scandium trialuminide [Pm-3m], N bound to the Al vacancy, N neighboring 3 Al and 2 Sc, vacancy creation included, reference states: N2(g) for added N, elemental aluminum for removed Al | RPBE on rescaled r2SCAN geometries (remark: not checked against measurements) | heat of solution without zero-point correction 0.59 eV | energy of dissolution (r2SCAN ZPVE included) 0.61 eV
OSG network (SiCOH) of composition Si30C10O55H30 with a third as many CH3 groups as silicon atoms, one N2 molecule, deepest energy well in a single cell, centered 3.42 Å from the closest atom of the undisturbed matrix, with a closest contact of 3.15 Å between N and H | PBE0-D3(BJ) on r2SCAN+rVV10 geometries (remark: not checked against measurements; the glass is a bond-switching model) | energy of solution from the gas phase (negative if energetically favourable) -0.26 eV
a-Al2O3, one Kr atom, deepest energy well in a single cell, centered 2.48 Å from the closest atom of the undisturbed matrix, with a closest contact of 2.71 Å between Kr and O | PBE0-D3(BJ) on r2SCAN+rVV10 geometries (remark: not checked against measurements; a learned potential made the glass) | energy of solution from the gas phase (negative if energetically favourable) 1.12 eV
an extra Cu atom in amorphous TaN, relaxed from the largest voids, mean over sites | RPBE on r2SCAN geometries (remark: not checked against measurements; a learned potential made the glass) | formation energy with μ_Cu = E(bulk Cu) 1.17 eV
NiSi [Pnma], Mo on Si's site | optB86b-vdW on r2SCAN geometries (remark: not checked against measurements) | E_sol(Mo), μ_Mo = E_bulk(Mo), μ_Si = E_bulk(Si) 2.80 eV
a-Al2SiO5, one Ar atom, deepest energy well in a single cell, centered 2.48 Å from the closest atom of the undisturbed matrix, with a closest contact of 2.80 Å between Ar and O | r2SCAN+rVV10 (remark: not checked against measurements; a learned potential made the glass; bonds of the glass change; counted from a lower form of the glass) | energy of solution from the gas phase (negative if energetically favourable) 0.59 eV | vibrational zero-point contribution to the solution energy E_sol 0.03 eV
Rh atom inserted into amorphous WN, starting positions at the largest voids, after relaxation, mean over sites | PBEsol on r2SCAN geometries (remark: not checked against measurements; a learned potential made the glass; the glass settled further at some sites) | formation energy with μ_Rh = E(bulk Rh) 0.28 eV
amorphous SiBCN with 8% H (modelled as Si28B24N54C8H10), one HF molecule, at one cell's lowest site, centred 2.58 Å from the nearest atom of the undisturbed glass, closest contact H to N 1.60 Å | PBE0-D3(BJ) on r2SCAN+rVV10 geometries (remark: not checked against measurements; the glass is a bond-switching model; for the intact gas, which may also react with the glass) | energy of solution from the gas phase (negative if energetically favourable) -0.75 eV
extra Mg atom in organosilicate low-k glass (SiCOH) with one methyl group bonded to each Si, charge state +1, EF at midgap, averaged over the lowest-energy site of each cell | DD-PBE0 on r2SCAN geometries (remark: not checked against measurements; the glass is a bond-switching model) | solution energy relative to a free Mg atom -0.87 eV
Bi atom inserted into amorphous Si3N4, charge state +2, EF at midgap, averaged over the lowest-energy site of each cell | DD-PBE0 on r2SCAN geometries (remark: not checked against measurements; a learned potential made the glass; the guest binds to a flaw of the glass in some cells) | solution energy relative to a free Bi atom 1.72 eV
copper [Fm-3m], O–vacancy complex, O coordination: 4 Cu, incl. E_f(vacancy), O source: H2O, H2 released | r2SCAN+rVV10 on rescaled r2SCAN geometries (remark: not checked against measurements) | heat of solution without zero-point correction 2.80 eV | energy of dissolution (r2SCAN ZPVE included) 2.55 eV
CuAl2 [I4/mcm], Mn on Cu's site | DFT-r2SCAN (remark: not checked against measurements) | E_sol(Mn), μ_Mn = E_bulk(Mn), μ_Cu = E_bulk(Cu) 0.37 eV
hafnium metal [P6_3/mmc], substitutional tungsten dopant | PBEsol on r2SCAN geometries (remark: not checked against measurements) | heat of solution of W from bulk tungsten 1.34 eV
hydrogen-free a-SiOC containing 9 at.% carbon (Si42C10O64 cell), one HCl molecule, deepest energy well in a single cell, centered 3.29 Å from the closest atom of the undisturbed matrix, with a closest contact of 2.17 Å between H and O | r2SCAN+rVV10 (remark: not checked against measurements; the glass is a bond-switching model; for the intact gas, which may also react with the glass) | energy of solution from the gas phase (negative if energetically favourable) -0.49 eV | vibrational zero-point contribution to the solution energy E_sol 0.04 eV
densified a-SiO2, one Kr atom, deepest energy well in a single cell, centered 2.73 Å from the closest atom of the undisturbed matrix, with a closest contact of 2.93 Å between Kr and O | r2SCAN on r2SCAN+rVV10 geometries (remark: not checked against measurements; the glass is a bond-switching model) | energy of solution from the gas phase (negative if energetically favourable) 0.56 eV
elemental rhodium [Fm-3m], iodine interstitial, minimum-energy position, for HI decomposing to dissolved I and free H2 | RPBE on rescaled r2SCAN geometries (remark: not checked against measurements; the small cell strains the interstitial, raising its energy) | heat of solution without zero-point correction 7.98 eV | energy of dissolution (r2SCAN ZPVE included) 8.02 eV
an extra Ru atom in hydrogenated amorphous silicon, with 10% H, charge +1, Fermi level at mid-gap, mean over cells' lowest sites | DD-PBE0 on r2SCAN geometries (remark: not checked against measurements; a learned potential made the glass; an electronic state is unsure; charge or spin leaves the guest in some cells; the glass settled further in some cells) | solution energy relative to a free Ru atom -6.47 eV
titanium(IV) carbide [Fm-3m], manganese interstitial | PBEsol on r2SCAN geometries (remark: not checked against measurements) | heat of solution of Mn from bulk manganese 6.32 eV
amorphous carbon hydrogenated to 36 at.% H (model composition C96H54), one HF molecule, deepest energy well in a single cell, centered 2.1 Å from the closest atom of the undisturbed matrix, with a closest contact of 1.97 Å between H and C | rev-vdW-DF2 on r2SCAN+rVV10 geometries (remark: not checked against measurements; the glass is a bond-switching model) | energy of solution from the gas phase (negative if energetically favourable) -0.38 eV
interstitial Co in borosilicate glass at 4 B : 15 Si, charge state +2, EF at midgap, averaged over the lowest-energy site of each cell | r2SCAN+rVV10 on r2SCAN geometries (remark: not checked against measurements; the glass is a bond-switching model) | formation energy with μ_Co = E(bulk Co) 4.03 eV | solution energy relative to a free Co atom -0.86 eV
cobalt disilicide [Fm-3m], platinum incorporated on the silicon sublattice | PBEsol on r2SCAN geometries (remark: not checked against measurements) | E_sol(Pt), μ_Pt = E_bulk(Pt), μ_Si = E_bulk(Si) 1.14 eV
titanium disilicide [Fddd], cobalt incorporated on the silicon sublattice, chemical potentials bounded by the elemental phases or spontaneous vacancy formation, competing compounds not considered | RPBE on r2SCAN geometries (remark: not checked against measurements) | dissolution energy of Co from bulk Co (Ti-rich) 0.53 eV | dissolution energy of Co from bulk Co (Si-rich) 1.31 eV
OsAl [Pm-3m], F bound to the Os vacancy, F coordinated by 2 Al, vacancy formation energy included, F referenced to F2 gas and removed Os to elemental Os | RPBE on rescaled r2SCAN geometries (remark: not checked against measurements) | heat of solution without zero-point correction -0.27 eV | energy of dissolution (r2SCAN ZPVE included) -0.26 eV
Mo atom inserted into amorphous Nb2O5, net charge 0, mean of per-cell minimum-energy sites | DD-PBE0 on r2SCAN geometries (remark: not checked against measurements; a learned potential made the glass) | solution energy relative to a free Mo atom -4.41 eV
tungsten silicide [I4/mmm], lanthanum incorporated on the silicon sublattice | PBEsol on r2SCAN geometries (remark: not checked against measurements; may not be converged with the cell's size) | E_sol(La), μ_La = E_bulk(La), μ_Si = E_bulk(Si) 5.62 eV
pentatitanium trisilicide [P6_3/mcm], cobalt incorporated on the titanium sublattice, most favorable crystallographically distinct site, rich conditions limited only by the pure elements or spontaneous vacancies, no other intermetallics or compounds included | RPBE on r2SCAN geometries (remark: not checked against measurements) | dissolution energy of Co from bulk Co (Ti-rich) 0.81 eV | dissolution energy of Co from bulk Co (Si-rich) -0.39 eV
a-SiN:H with 20 at.% H (Si44N62H26 model), one triplet O2 molecule, deepest energy well in a single cell, centered 2.55 Å from the closest atom of the undisturbed matrix, with a closest contact of 2.61 Å between O and H | rev-vdW-DF2 on r2SCAN+rVV10 geometries (remark: not checked against measurements; the glass is a bond-switching model; the search can miss sites where the gas takes an electron or reacts) | energy of solution from the gas phase (negative if energetically favourable) -0.32 eV
Cu atom inserted into amorphous ZrB2, starting positions at the largest voids, after relaxation, mean over sites | PBEsol on r2SCAN geometries (remark: not checked against measurements; a learned potential made the glass) | formation energy with μ_Cu = E(bulk Cu) -0.08 eV
an extra In atom in borosilicate glass with four B to 15 Si, charge +2, Fermi level at mid-gap, mean over cells' lowest sites | PBEsol on r2SCAN geometries (remark: not checked against measurements; the glass is a bond-switching model) | formation energy with μ_In = E(bulk In) 4.10 eV | solution energy relative to a free In atom 1.38 eV
extra Cu atom in porous organosilicate dielectric (SiCOH) with 2 CH3 : 3 Si, net charge 0, mean of per-cell minimum-energy sites | HSE06 on r2SCAN geometries (remark: not checked against measurements; the glass is a bond-switching model) | solution energy relative to a free Cu atom 0.00 eV
MoP [P-6m2], Co on Mo's site | PBEsol on r2SCAN geometries (remark: not checked against measurements) | E_sol(Co), μ_Co = E_bulk(Co), μ_Mo = E_bulk(Mo) 1.53 eV
tantalum(IV) carbide [Fm-3m], F bound to the Ta vacancy, F next to 5 Ta and 7 C, host C displaced off the lattice sites, including the vacancy's formation, F taken from HF with release of H2, removed Ta referred to the pure element | r2SCAN+rVV10 on rescaled r2SCAN geometries (remark: not checked against measurements) | heat of solution without zero-point correction 6.02 eV | energy of dissolution (r2SCAN ZPVE included) 5.94 eV